First-principles data

| Compound | Symmetry | Method | Remark | Highest Γ-point phonon frequency [cm⁻¹] |
|---|---|---|---|---|
| ordered In₀.₂₅Ga₀.₅Al₀.₂₅Sb | Pmm2 | PET-MAD-S 1.6 (machine-learned potential) | without LO-TO splitting | 320 |